Computed values

bimolecular gas-phase addition step H2O + WOCl4 → W(OH)2Cl4 | ωB97X-D3(BJ) | Hirshfeld charge on the W in the first reactant 0.69 e | H-O distance (reacting bond in the second reactant) 0.96 Å | H-O Mayer bond order (reacting bond in the second reactant) 1.00
non-crystalline In–Ga–Zn oxide with [In]:[Ga]:[Zn] = 1:2:1, Zn atom (bonded to 4 O; 3.73 Å from the defect) at interstitial H (charge +1; as a hydroxyl; nearest metals Zn at 2.4 Å, In at 2.6 Å, In at 2.6 Å, Ga at 2.9 Å and Ga at 3.0 Å) | r2SCAN meta-GGA (remark: not checked against measurements; a learned potential made the glass; without the cell's charged background, about 0.2 eV higher per unit of positive charge; with the core hole its sign may differ) | initial-state Zn 1s binding-energy shift (relative to its element's mean in the defect-free film) -0.50 eV | initial-state Zn 1s binding-energy shift (relative to the same atom without the defect) -0.08 eV
fcc Ir (space group Fm-3m), Y on Ir's site | RPBE (remark: the same calculation in PBEsol missed its lab check) | relaxation volume 8.5 Å³ | slope of the formation energy with tensile biaxial strain in the (111) plane -265 meV/% | slope of the formation energy with tensile strain under uniaxial stress along [100] -79 meV/%
reaction Ni(PF3)4(g) + SiHCl3(g) + H2(g) → NiSi(s) + 4 PF3(g) + 3 HCl(g) | ωB97M-V with measured sublimation enthalpies and rev-vdW-DF2's formation energy of the solid (remark: this method missed its lab check) | reaction enthalpy at 298 K 2.28 eV
amorphous SiO2 with a free OH density of 1.4 nm⁻², etch step (*O)3Si(OH) + HF(g) + H2O(g) → (*O)3SiF + H2O(g) + H2O(g) (HF replacing OH, with H2O as the proton's relay), at the Si that starts bonded to O at 1.62, O at 1.64, O at 1.64 and O at 1.66 Å, whose 1.62 Å bond breaks, 1.45 nm² cell | HSE06-D3(BJ)//r²SCAN+rVV10 (remark: not checked against measurements; one patch of a glass that a learned potential made; one site of one small amorphous model; other bonds change too; the surface is metastable, as it has a lower form) | reaction energy (from the separated reactants to the separated products) -0.38 eV | reaction energy (from the separated reactants to the adsorbed products, before desorption) -1.09 eV | desorption energy of both gaseous products 0.71 eV
gas-phase reaction ZnMe(hfac) → ZnMe + hfac, hfac: hexafluoroacetylacetonato | PBE0-D3(BJ) | Zn-O distance to the leaving ligand in the reactant 1.970 Å | total Wiberg-Mayer bond order to the leaving ligand 0.34 | Bader charge on the leaving ligand in the reactant -0.73 e | electronic dissociation energy to unrelaxed fragments 471 kJ/mol
CF2 adsorbed on bare RuAl(110), coverage 1.00 per nm², intact | r²SCAN+rVV10 (remark: at best metastable, as a reacted form is lower in r2SCAN+rVV10) | net Bader charge on the adsorbate -0.62 e | work function change on adsorption 0.31 eV
CH2CCH* dissociation to CHCCH* + H* at the (111) surface of copper | RPBE//rev-vdW-DF2 | activation barrier from the adsorbed reactant 1.44 eV
0.5 ML O(3-fold hollow)/Mo(110)-(2×1), surface Mo atom (bonded to O and 10 Mo, and to C and O of the adsorbate; 1.1 Å below the adsorbate-free surface's top heavy atom; one of 2 alike) beside reacted Mo(CO)6 (split into C5MoO5 (on Mo and O) and CO (on Mo)), coverage 0.89 per nm² | r²SCAN+rVV10 (remark: other products may be lower) | bond length Mo-O 2.08 Å | shortest bond length Mo-Mo 2.60 Å | longest bond length Mo-Mo 3.20 Å | bond length Mo-C (to the adsorbate) 2.46 Å | bond length Mo-O (to the adsorbate) 2.46 Å
InGaZnO4 (amorphous, low density, 4.75 g/cm³), Ga atom (bonded to 4 O; 3.32 Å from the defect) at an O vacancy (charge +2; the missing O was bonded to 3 In; nearest metals In at 2.2 Å, In at 2.3 Å, In at 2.6 Å, Ga at 3.3 Å and Zn at 3.7 Å) | r2SCAN meta-GGA (remark: such values missed their lab check; a learned potential made the glass; includes a lasting rearrangement of the glass) | quadrupole coupling C_Q of ⁷¹Ga -10.0 MHz | field-gradient asymmetry η 0.66
hydroxylated monoclinic HfO2(-111), with 2.3 terminal OH, 2.3 bridging OH and 2.3 H2O per nm², etch step *Hf + *OH + HF(g) + HF(g) → *Hf-F + HF(g) + H2O(g) (HF turning OH into H2O, with a second HF as the proton's relay), 1.31 nm² cell | RPBE//r²SCAN+rVV10 (remark: not checked against measurements; a better way to the gas may need less; the product is barely a minimum) | desorption energy of both gaseous products 1.00 eV
reaction Al(CH3)3Cl* + TiCpCl2* → Ti(CH3)CpCl2* + Al(CH3)2Cl* on Al-terminated Al3Ti(110) | harmonic transition-state theory on RPBE//rev-vdW-DF2 (remark: an adsorbate has partly split; only an estimate, as no saddle converged) | log10 of the backward rate constant in s⁻¹ (300 °C, per site at unit coverages) 12.4
clean w-ZnO(10-10), reaction Zn* + AlCl3(g) → [1 Al in Zn's place, with 1 Cl adsorbed]* + ZnCl2(g) at a top Zn atom (originally bonded to 3 O), 1.34 nm² cell | RPBE//r²SCAN+rVV10 (remark: not checked against measurements) | reaction energy of the conversion -2.25 eV
bare Ru(0001), (cyclopentadienyl)trimethoxohafnium adsorbed on a full inhibitor layer of butanethiol (bound by BuSH → C4H9S* + ½ H2; 5.7 per nm²), less one molecule per cell,, 1.57 nm² cell | transition-state theory on optB88-vdW//r²SCAN+rVV10 (remark: not checked against measurements; with estimated vibrations) | Arrhenius activation energy of molecular desorption (250 °C) 0.82 eV | log10 of the rate constant of molecular desorption in s⁻¹ (150 °C) 8.5 | log10 of the rate constant of molecular desorption in s⁻¹ (250 °C) 10.4 | log10 of the rate constant of molecular desorption in s⁻¹ (350 °C) 11.7
rutile TiO2 with 2 Ti replaced by Al and 1 oxygen vacancy in a supercell of 8 formula units, lowest arrangement found, (001) film at +1% biaxial strain, space group Cm, the ideal rutile cell's axes a ≤ b, single domain at 0 K and fixed strain | DFT (PBEsol) (remark: the same calculation in r2SCAN+rVV10 missed its lab check; undoped rutile TiO2 comes out much too soft) | permittivity between fields of ±1 MV/cm (normal to the film) 80.1 | polarization induced by 1 MV/cm (normal to the film, in the stiffer sense) 6.56 μC/cm² | energy density stored at 1 MV/cm (normal to the film, in the stiffer sense) 3.17 J/cm³
MoOCl4_ad on the Si termination of tetragonal MoSi2(112) already bearing O adatoms at an areal density of 12.1 nm⁻², 1.24 nm² cell | RPBE//rev-vdW-DF2 (remark: the same calculation in rev-vdW-DF2 missed its lab check on clean surfaces; the surface itself rearranges; an adsorbed state may be short-lived; it may split as it lands; the layer has a lower arrangement that the search missed; may include a further rebuilding of the surface) | adsorption energy (negative if bound) -0.71 eV
α-GaN, V_Ga-Fe_Ga pair, charge -2, spin 3, about C1 symmetry, nucleus: Ga with 4 N at 1.90 to 1.96 Å, 3.17 Å from the atom with the most spin | r²SCAN on HSE06 geometries (remark: the isotropic part lacks core polarization; in a test radical the isotropic part was over 25% off the all-electron value) | isotropic ⁶⁹Ga hyperfine coupling a -8.91 MHz | axial ⁶⁹Ga hyperfine coupling b (A∥ = a + 2b) 1.12 MHz
amorphous Ta2O5 film surface with an areal OH density of 4.7/nm², reaction MoCl5 → MoCl4* + Cl* at a full inhibitor layer of (dimethylamino)trimethylsilane (bound by SiMe3(NMe2) + H* → SiC3H9* + C2H7N; 3.9 per nm²), less one molecule per cell,, 1.27 nm² cell | HSE06-D3(BJ)//r²SCAN+rVV10 (remark: not checked against measurements; a higher saddle may lie on the way; an unconfirmed saddle; one patch of a glass that a learned potential made; the slab has a lower form) | transition-state energy (relative to the separated reactants) -0.06 eV | activation barrier (from the adsorbed state) 0.62 eV
ZrCl4 on an unpassivated Ge(100) wafer surface, p(2×2) with buckled dimers, coverage 0.78 per nm², intact | r²SCAN+rVV10 | net Bader charge on the adsorbate -0.30 e | vacuum level shift on adsorption 0.44 eV
4H-SiC (space group P63mc), F on C's site next to interstitial F, 4H polytype, charge +1, spin 1/2, on the quasi-cubic site of C, about C1 symmetry, nucleus: Si with 1 F at 1.76 Å and 3 C at 1.83 to 1.85 Å, 3.51 Å from the atom with the most spin | DD-PBE0 on HSE06 geometries (remark: probably depends on the cell's size) | net spin on the atom (in its Voronoi cell) 0.045 electrons
the aqueous cleavage of the Si-O bond of SiH-O at a corner of the cage Si4O6, whose other corners bear H (a cluster model of hydrogen silsesquioxane) by water (helped by H3PO4), 3 further explicit waters, etchant at 1 mol/L, associative path | ωB97M-V/C-PCM//B3LYP-D4 (remark: this method missed its lab check) | Gibbs energy of the reactant complex relative to the separated reactants (25 °C) 30.8 kJ/mol | Gibbs energy of the first transition state relative to the separated reactants (Si-O forms, 25 °C) 38.4 kJ/mol | Gibbs energy of the first intermediate relative to the separated reactants (adduct, 25 °C) 28.0 kJ/mol | Gibbs energy of the second transition state relative to the separated reactants (Si-O forms, 25 °C) 63.2 kJ/mol | Gibbs energy of the second intermediate relative to the separated reactants (adduct, 25 °C) 56.9 kJ/mol | Gibbs energy of the third transition state relative to the separated reactants (Si-O breaks, 25 °C) 58.1 kJ/mol
surface reaction C2H4_ads → CH2CH_ads + H_ads on RhAl(110), Al/Rh termination | RPBE//rev-vdW-DF2 | activation barrier from the adsorbed reactant 0.86 eV | energy of the transition state relative to the gas-phase reactant 0.40 eV
bare silicon (001) wafer surface, 2×1 reconstructed, reaction SiH4(g) → SiH3* + H* (dissociative adsorption) at the two atoms of one dimer (bare Si and bare Si), 2.36 nm² cell | transition-state theory on rev-vdW-DF2//r²SCAN+rVV10 (remark: r2SCAN+rVV10 missed its lab check on barriers) | log10 of the rate constant of crossing the barrier in s⁻¹ (from the adsorbed state, 800 °C) 10.6
HfCp2Cl2 adsorbed on bare Co(0001), coverage 1.19 per nm², intact | vdW-DF2 (remark: the same calculation in r2SCAN+rVV10 missed its lab check) | adsorption energy (negative if bound) -0.61 eV